Simulation summary

baddeleyite-type hafnium dioxide, fluorine–lutetium defect pair (FO–LuHf), charge -1, spin 1/2, on the O site with 3 Hf at a mean 2.08 Å, about C1 symmetry, nucleus: Hf with 6 O at 2.07 to 2.28 Å and 1 F at 2.16 Å, with the most spin by DD-PBE0 on HSE06 geometries (remark: hardly checked against measurements for such a metal; the orbital term is left out, and may be large; the isotropic part lacks core polarization) → A_iso(¹⁷⁷Hf) -9.07 MHz, ¹⁷⁷Hf dipolar HFC A_dip (A∥ = A_iso + 2A_dip) 7.47 MHz